DFT results

Zr3Te in I-4, (110) surface by r2SCAN => work function φ 3.22 eV
tetragonal ordered WGe0.5Si1.5(001) in P4/nmm by r2SCAN => work function φ 4.53 eV
Heusler Fe2VGa(311) by r2SCAN+rVV10 => work function φ 4.16 eV
rhombohedral FeZr6Br12(01-12) in R-3 by r2SCAN+rVV10 => work function φ 3.57 eV
cubic ordered Ti3In0.5Ga0.5(221) in Pm-3 by PBEsol => work function φ 3.75 eV
orthorhombic YNiSi3(101) in Cmmm, spin polarisation off by r2SCAN => work function φ 3.94 eV
K2Sc6Se9 in P-31m, (2-1-12) surface by r2SCAN => work function φ 3.33 eV
rhombohedral Mg2Cu3Ga(20-25) in R-3m by r2SCAN => work function φ 3.86 eV
AgNi4O8 in I4/m, (301) surface by r2SCAN => work function φ 5.95 eV
orthorhombic BaLa3Ga4(001) in Pmmn by r2SCAN => work function φ 2.01 eV
hexagonal ditantalum carbide (Ta2C) in P63mc, (10-10) surface plane by r2SCAN => work function φ 4.41 eV
Sc2HfTaRu4 in R-3m, (12-38) surface by r2SCAN => work function φ 3.60 eV
orthorhombic Ti3TaO3N(210) in Amm2 by r2SCAN => work function φ 3.63 eV
orthorhombic Nb5WTe4(010) in Cmmm by r2SCAN+rVV10 => work function φ 3.91 eV
orthorhombic ZrCuSb2(001) in Pmmn by r2SCAN => work function φ 4.98 eV
tetragonal Mn2FeRh4Sb(112) in P4/mmm by r2SCAN => work function φ 4.59 eV